First-principles data

We ran r2SCAN meta-GGA on Sc6Ru2Bi (space group Immm) and found that its resistivity–mean free path product along the worst axis is 34.8 ×10⁻¹⁶ Ω m². We ran r2SCAN+rVV10 on ZnC2H6 (space group P21/c, monoclinic) and found that its mean atoms-in-molecules (AIM) basin volume for Zn is 17.3 Å3, its mean atoms-in-molecules (AIM) basin volume for C is 12.6 Å3 and its mean atoms-in-molecules (AIM) basin volume for H is 6.7 Å3. When C7H5Cl3O (space group P21/c, monoclinic) is calculated with HSE06 hybrid DFT, the computed VBM–CBM gap is 4.95 eV. When Br6 Na1 Rb1 Tc1 (space group P-31c, trigonal) is calculated with r2SCAN+rVV10, the θ_CW is -16 K.